Within DFT-HSE06, a neutral missing Cu atom (VCu) (next to 3 Sb) in ordered CaCuAs0.5Sb0.5 (P-6m2) (24 atoms per supercell, pure elements as reference) (remark: doubtful: it includes the strain energy of another functional's geometry) is found to have an E_f of 0.29 eV.

Within SCAN+rVV10, a neutral Zr vacancy (next to 1 Hf, 12 Zn and 3 Zr) in HfZr3Zn8 (P3m1) (36-atom cell, from the pure elements) (remark: doubtful: it includes the strain energy of another functional's geometry) is found to have an E_f of 1.91 eV.

The neutral Sn self-interstitial (Sn_i) in CdSnCl6 (R-3) (32 atoms per supercell, pure elements as reference) was studied in DFT-HSE06 (remark: doubtful: it includes the strain energy of another functional's geometry), where its E_f equals 0.46 eV.

Within DFT-r2SCAN, a neutral Al-on-Cu antisite (AlCu) (next to 4 Al, 1 Cu and 3 Ni) in Ni3Cu3Al2 (R3m) (32 atoms per supercell, pure elements as reference) is found to have an E_f of -0.32 eV.

Within optPBE-vdW, a neutral missing In atom (VIn) in ordered In0.25Ga0.75As0.5Sb0.5 (C2) (32 atoms per supercell, pure elements as reference) (remark: doubtful: it includes the strain energy of another functional's geometry) is found to have an E_f of 1.71 eV.

Within DFT-r2SCAN, a neutral missing Hf atom (VHf) in HfCu4Zn (F-43m) (24 atoms per supercell, pure elements as reference) is found to have an E_f of 2.64 eV.

Within MACE-MPA-0 (machine-learned potential), the neutral Hf self-interstitial (Hf_i) in vacancy-ordered double perovskite Rb2HfCl6 (36 atoms per supercell, pure elements as reference) is found to have an E_f of 4.91 eV.

A neutral Cu vacancy in BaCuAs (P63/mmc) (24-atom cell, from the pure elements) was studied in DFT-HSE06 (remark: doubtful: it includes the strain energy of another functional's geometry), where its E_f equals 0.90 eV.

Within revTPSS, a neutral As vacancy (site 3 of 3) in Al6PAs5 (C2) (48-atom cell, from the pure elements) (remark: doubtful: it includes the strain energy of another functional's geometry) is found to have an E_f of 3.96 eV.

A neutral missing Si atom (VSi) (site 7 of 11) in ordered Ge0.3125Si0.6875 (P3m1) (Si-rich case, periodic cell with 64 atoms) was studied in revTPSS (remark: doubtful: it includes the strain energy of another functional's geometry), where its E_f equals 2.46 eV.

A neutral La vacancy in LaRuSn (C2/m) (36-atom cell, from the pure elements) was studied in DFT-r2SCAN, where its E_f equals 4.44 eV.

A neutral missing Sr atom (VSr) in SrAg3Ga2 (P6/mmm) (36 atoms per supercell, pure elements as reference) was studied in DFT-PBEsol, where its E_f equals 2.33 eV.